Calculated properties

PBEsol (partly with r2SCAN force constants) + T-matrix and Boltzmann transport predicts that Be on the Ga site (BeGa) in beta-Ga2O3 (C2/m, no. 12) (tetrahedral Ga site, charge -1, no free-carrier scattering, 1e20 defects/cm³) (remark: the same calculation in r2SCAN missed its lab check on dopants that give free carriers; the change in the bonds probably reaches beyond the atoms calculated; the longest shear waves are probably too slow) has an avg. phonon-defect scattering rate (ΔM only, f = 1 THz) of 0.065 ns⁻¹.
r2SCAN+rVV10//rev-vdW-DF2 gives CH3N(ads) on Ru(0001) (remark: the same calculation in rev-vdW-DF2 missed its lab check) a formation energy referenced to gas-phase CH4, NH3 and H2 of -0.10 eV.
r2SCAN meta-GGA gives an H atom (neighbours In at 1.86 Å (which has 3 O), In at 1.98 Å (5 O); nearest O at 2.50 and 2.59 Å) at an O vacancy holding one H (charge -1; as H on metal; the missing O was bonded to 2 In, 1 Ga and 1 Zn; nearest metals In at 2.0 Å, In at 2.2 Å, Ga at 2.2 Å, Zn at 2.3 Å and Ga at 3.5 Å) in amorphous In-Ga-Zn oxide (In:Ga:Zn = 1:3:2) (remark: such values missed their lab check, which had only other elements; a learned potential made the glass; metals trap two of the electrons, and in HSE06 such forms are almost never as stable as charge +1) a C_Q (e²qQ/h) of ²H of 0.059 MHz and an asymmetry parameter η of the electric field gradient tensor of 0.32.
binary-encounter-Bethe (BEB) theory on Hartree-Fock orbitals with an ωB97M-V threshold gives gaseous W(CO)(PH3) (name: carbonyl(phosphine)tungsten) (remark: not checked against measurements; Hartree-Fock's electronic state may differ from DFT's) a ⟨σ_ion v⟩ for Maxwellian electrons at kT_e = 2 eV of 1.6e-15 m³/s, a ⟨σ_ion v⟩ for Maxwellian electrons at kT_e = 3 eV of 7.6e-15 m³/s, a ⟨σ_ion v⟩ for Maxwellian electrons at kT_e = 5 eV of 3.3e-14 m³/s and a ⟨σ_ion v⟩ for Maxwellian electrons at kT_e = 10 eV of 1.3e-13 m³/s.
ωB97M-V//ωB97X-D3(BJ) gives the gas-phase dissociation GeMe2(iPr)⁻ → GeMe2 + iPr⁻ (remark: not checked against measurements; a structure keeps a stray imaginary mode) a dissociation energy D_0 of 3.32 eV.
ωB97M-V//ωB97X-D3(BJ) predicts that the electron-attachment-induced cleavage of vapor-phase IrI2 into neutral IrI and the atomic iodine anion (remark: not checked against measurements) has a thermochemical reaction threshold ΔE(0 K) of -0.33 eV.
PBEsol (partly with r2SCAN force constants) + T-matrix and Boltzmann transport predicts that Sn on C's site in 4H-SiC (P63mc) (4H polytype, hexagonal (h) C site, charge +1, 1 unpaired electron, no free-carrier scattering, averaged over directions) (remark: the same calculation in r2SCAN missed its lab check on dopants that give free carriers; the defect's scattering is probably a little low; leaves out scattering by the defect's spin or reorientation; rough, as its electronic state depends on the k-points; sensitive to a small gap between the defect's levels) has a phonon thermal conductivity at 300 K and a defect density of 1 × 10¹⁷ cm⁻³ of 419 W/m-K, a lattice thermal conductivity κL (300 K, 1e18 defects/cm³) of 383 W/m-K, a κ_lat(300 K) at a defect concentration of 1×10¹⁹ cm⁻³ of 271 W/m-K and a κ_latt(300 K) at a defect concentration of 1×10²⁰ cm⁻³ of 116 W/m-K.
ωB97M-V/SMD//B3LYP-D4 predicts that Ge–Si oxidation by Br2(aq) in SiGe modeled as the Ge(SiH3)(OH)2-SiH3 cluster (3 further explicit waters, etchant at 1 mol/L, one-step oxidation) (remark: this method missed its lab check) has an electronic energy of the entrance-channel complex relative to the separated-reactant asymptote of -42.4 kJ/mol, an electronic energy of the transition state relative to the separated reactants (Ge-Br forms, Si-Br forms, Ge-Si breaks and Br-Br breaks) of 27.4 kJ/mol and an electronic energy of the product complex relative to the isolated reactants of -367.3 kJ/mol.
r2SCAN+rVV10 gives wurtzite Zn0.67Mg0.33O with 8.33% of the anions replaced by Se (stress-free, one quasi-random Zn32Mg16O44Se4 cell) (remark: not checked against measurements) a cell length a of 3.296 Å and a lattice parameter c of 5.266 Å.
HSE06 hybrid DFT predicts that a Si dangling bond (backed by three Si, a centre of the Pb family) near the interface of (001) silicon with a Si2N2O overlayer (0.9 Å into the Si from interface 1) (remark: one site in one model; this method failed its lab check) has an Et − Ev (+1/0), Si of 0.13 eV and an Et − Ev (0/-1), Si of 1.10 eV.
PBE0-D3(BJ)//ωB97X-D3(BJ) predicts that the gas-phase dissociation GaMe2Et → GaMe2 + C2H5 (remark: not checked against measurements) has a bond strength (BDE, 0 K) of 2.88 eV.
r2SCAN-D4//ωB97X-D3(BJ) predicts that the gas-phase dissociative electron attachment e⁻ + iPr-amd → (CH3)2CHNC(CH3)N + iPr⁻ (parent molecule: the neutral radical of the N,N'-diisopropylacetamidinato ligand) (remark: not checked against measurements) has a thermochemical reaction threshold ΔE(0 K) of 3.25 eV.